Q: What does rev-vdW-DF2 give for SiF2/NiSi(111) with mixed Ni/Si termination (remark: this method missed its lab check; some starts fell apart, so it may be short-lived)?
A: The adsorption energy (negative if bound) is -2.09 eV and the formation energy (against HF(g), SiH4(g) and H2(g)) is -3.19 eV.

Task: estimate the B3LYP-D4/C-PCM result for the first transition state in the aqueous cleavage of the Ge-O bond of Ge(OH)3-OSiH3 (a cluster model of SiGe's oxide) by H2PO4⁻ (3 further explicit waters, etchant at 1 mol/L, associative path; at this point: Ge-O forms).
Answer: Ge-O distance (bond to the leaving group) 1.794 Å, magnitude of the imaginary frequency 87 cm-1, Ge-O distance (forming bond) 2.459 Å and angle between the forming bond and the bond to the leaving group 171 degrees

Task: estimate the DFT-r2SCAN result for an O atom (bonded to 3 In and 1 Zn; 2.63 Å from the defect) at interstitial H (charge -1; as H on metal; nearest metals In at 1.9 Å, In at 1.9 Å, Ga at 2.8 Å, Ga at 2.9 Å and In at 3.2 Å) in amorphous In-Ga-Zn oxide (In:Ga:Zn = 4:2:3) (remark: not checked against measurements; a learned potential made the glass; usually not the lowest form at this charge; without the cell's charged background, about 0.2 eV higher per unit of positive charge; with the core hole its sign may differ).
Answer: initial-state O 1s binding-energy shift (relative to its element's mean in the defect-free film) -0.30 eV and initial-state O 1s binding-energy shift (relative to the same atom without the defect) -0.10 eV

Q: What does r²SCAN+rVV10 give for wurtzite AlN with In on 4.17% of the cation sites and La on 4.17% of the cation sites (stress-free, one quasi-random Al44In2La2N48 cell, single domain) (remark: this method missed its lab check)?
A: The piezoelectric constant d33 is 5.6 pm/V, the piezoelectric constant d31 is -2.4 pm/V, the piezoelectric constant d15 is -4.0 pm/V and the piezoelectric constant d33,f of a clamped film (along c) is 4.15 pm/V.

Task: estimate the r²SCAN-D4//ωB97X-D3(BJ) result for the gas-phase dissociative electron attachment e⁻ + MoHCl2 → MoHCl⁻ + Cl (remark: not checked against measurements).
Answer: thermochemical threshold energy at 0 K 2.26 eV

Task: estimate the transition-state theory on HSE06-D3(BJ)//r²SCAN+rVV10 result for HfI4 adsorbed on amorphous TiO2 with 4.1 OH per nm² (1.46 nm² cell) (remark: not checked against measurements; one patch of a glass that a learned potential made).
Answer: Arrhenius activation energy of molecular desorption (250 °C) 2.65 eV, log10 of the rate constant of molecular desorption in s⁻¹ (150 °C) -13.0, log10 of the rate constant of molecular desorption in s⁻¹ (250 °C) -6.9, log10 of the rate constant of molecular desorption in s⁻¹ (350 °C) -2.8 and log10 of the rate constant of molecular desorption in s⁻¹ (450 °C) 0.1

Task: estimate the HSE06-D3(BJ)//r²SCAN+rVV10 result for an inhibitor layer of hexanethiol (bound by HexSH + OH* → C6H13S* + H2O) on amorphous SiO2 with 4.1 OH per nm² (1.45 nm² cell) (remark: r2SCAN+rVV10 missed its lab check on layers' densities and losses; one patch of a glass that a learned potential made; the full layer is unfavourable at 200 °C and 100 Pa; the slab has a lower form; this layer may not form).
Answer: reaction energy per added molecule (from 2.8 to 3.4 per nm²) 0.18 eV and reaction energy per added molecule (from 3.4 to 4.1 per nm²) 0.84 eV

Q: What does DFT-r2SCAN give for amorphous indium gallium zinc oxide (In:Ga:Zn = 1:4:1 in atomic ratio) with interstitial hydrogen (sample-averaged) (remark: a learned potential made the glass; the activation energy is too high, to judge by measurements)?
A: The long-range migration barrier from the deepest site (charge +1) is 1.42 eV.

Q: What does vdW-DF2 give for MeNCH2 adsorbed on bare Cu(111) (coverage 1.14 per nm², intact)?
A: The shortest bond from adsorbate N to surface Cu is 2.19 Å.

Task: estimate the r²SCAN ΔSCF result for an O atom (neighbours Ga at 1.82 Å (which has 4 O), Ga at 1.87 Å (4 O), Zn at 1.93 Å (4 O); 3.18 Å from the defect) at an O vacancy holding two H (charge 0; as two H on metals; the missing O was bonded to 3 Ga; nearest metals Ga at 1.6 Å, Ga at 2.0 Å, Ga at 2.1 Å, Ga at 3.5 Å and Ga at 3.5 Å) in amorphous gallium zinc oxide with an atomic Ga:Zn ratio of 5:1 (remark: not checked against measurements; a learned potential made the glass).
Answer: core-level O 1s binding-energy shift (relative to its element's mean in the defect-free film) 0.57 eV

Q: What does DFT-r2SCAN give for YAg2In (Fm-3m, no. 225) (r²SCAN geometry)?
A: The mean Fermi velocity is 7.96 ×10⁵ m/s.

Task: estimate the HSE06 on r²SCAN geometries result for an O atom (neighbours Ga at 1.96 Å (which has 5 O), In at 2.10 Å (6 O), In at 2.27 Å (5 O), In at 2.37 Å (4 O); 2.84 Å from the defect) at an O vacancy (charge +1; the missing O was bonded to 2 In and 1 Ga; nearest metals In at 2.0 Å, Ga at 3.1 Å, In at 3.1 Å, Ga at 3.2 Å and Ga at 3.2 Å) in amorphous indium gallium oxide with an atomic In:Ga ratio of 1:1 (remark: not checked against measurements; a learned potential made the glass; this form is never the stable one in HSE06).
Answer: isotropic ¹⁷O hyperfine coupling -71.0 MHz, principal ¹⁷O hyperfine value (smallest in size) -61.7 MHz, principal ¹⁷O hyperfine value (middle in size) -61.8 MHz and principal ¹⁷O hyperfine value (largest in size) -89.4 MHz

Task: estimate the a collision-limit estimate on ωB97M(2)//PBE0-D3(BJ) with Lindemann falloff result for the gas-phase reaction BH2OH → BH2O + H (remark: not checked against measurements).
Answer: log10 of an upper bound on the rate constant in s⁻¹ (300 °C, in 100 Pa of N2) -24.5

Q: What does ωB97X-D3(BJ) give for gaseous Hf(EtCp)(NMe2)2⁺ (singlet, rearranged, cation of: bis(dimethylamido)(ethylcyclopentadienyl)hafnium)?
A: The shortest Hf-C distance is 2.431 Å and the shortest Hf-N distance is 1.988 Å.

Task: estimate the RPBE//rev-vdW-DF2 result for cyclo[CH2CH2CH2CHCH]* → cyclo[CH2CH2CHCHCH]* + H* on Mo(110) (remark: not checked against measurements).
Answer: reaction energy (each species adsorbed separately) -0.13 eV

Task: estimate the rev-vdW-DF2 result for a bilayer of PtSSe (S-Pt-Se from the bottom) on H-MoTe2 in AbA CaB stacking (site order bottom to top, uppercase = anion, coherently strained layers) (remark: not checked against measurements; sensitive to the choice of valence shells).
Answer: energy relative to AbA BcA stacking 23.95 meV per unit cell and interlayer spacing between the facing atomic planes 3.080 Å